Simulation summary

According to GGA-PBEsol, neptunium tribromide (NpBr$_{3}$) (P6$_{3}$/m) (+0.8% biaxial strain in the (0001) plane) has a (0001) out-of-plane strain of -0.885 %. According to r²SCAN, In$_{3}$Ga$_{4}$SbAs$_{6}$ (R3m) (-2% biaxial strain in the (0001) plane) has a (0001) out-of-plane strain of 1.018 %. According to r²SCAN, SrBiFeNbO$_{6}$ (R3) (-0.75% biaxial strain in the (0001) plane) has a (0001) out-of-plane strain of 0.554 %. According to r2SCAN+D3(BJ), Sn$_{5}$SSe$_{5}$Te$_{4}$ (P3m1) (+2% biaxial strain in the (0001) plane) has a (0001) out-of-plane strain of -2.320 %. At the r²SCAN level, Ti$_{3}$IrNi$_{3}$Si$_{5}$ (R3m) (-1% biaxial strain in the (0001) plane) shows a (0001) out-of-plane strain of 0.919 %. At the HSE level, Mg$_{6}$SeS$_{2}$Te$_{3}$ (P31m) (-0.5% biaxial strain in the (0001) plane) shows a (0001) out-of-plane strain of 0.429 %. According to HSE06+D3, SnPt2S3Se3 (P3m1) (-2.4% biaxial strain in the (0001) plane) has a (0001) out-of-plane strain of 3.780 %. According to r²SCAN, W$_{2}$MoSiC$_{4}$ (P3m1) (-2% biaxial strain in the (0001) plane) has a (0001) out-of-plane strain of 1.462 %. At the GGA-PBEsol level, silicon pyrophosphate (SiP$_{2}$O$_{7}$) (P6$_{3}$/m) (+1% biaxial strain in the (0001) plane) shows a (0001) out-of-plane strain of -0.276 %. At the r2SCAN+D3(BJ) level, NbTiMoS$_{6}$ (P3m1) (-2% biaxial strain in the (0001) plane) shows a (0001) out-of-plane strain of 0.757 %. According to GGA-PBEsol, BaGdS$_{2}$ (R$\bar{3}$m) (-1.2% biaxial strain in the (0001) plane) has a (0001) out-of-plane strain of 1.078 %. At the r²SCAN level, Cd$_{2}$AuZn$_{3}$ (R$\bar{3}$m) (-1% biaxial strain in the (0001) plane) shows a (0001) out-of-plane strain of 0.950 %.